Computed values

kotoite-type Mg3B2O6, oxygen monovacancy, 8h site at (0.2, 0.7, 0.36) / r²SCAN with HSE06 band edges / transition level above valence band (+2/0) 3.78 eV / transition level below conduction band (+2/0) 3.49 eV / transition level above valence band (0/-1) 6.24 eV / transition level below conduction band (0/-1) 1.03 eV / transition level above valence band (-1/-2) 6.45 eV / transition level below conduction band (-1/-2) 0.82 eV
RhSbAs [P2_1/c], hydrogen at an interstitial site / HSE06 / transition level above valence band (+1/0) 0.59 eV / transition level below conduction band (+1/0) 0.00 eV
InNbO4 [P2/c], O vacancy, site 4g at 0.24 0.12 0.6 / HSE06 (remark: further charges may be stable) / transition level above valence band (+2/0) 3.36 eV / transition level below conduction band (+2/0) 1.51 eV / transition level above valence band (0/-1) 3.98 eV / transition level below conduction band (0/-1) 0.89 eV
corundum (Al2O3), copper-carbon pair (Cu_i–C_O) / HSE06 (remark: C_O–Cu_i(+4) may not be converged; the host may rearrange around C_O–Cu_i(+3); a level of C_O–Cu_i may be missing) / transition level above valence band (+4/+3) 2.15 eV / transition level below conduction band (+4/+3) 5.96 eV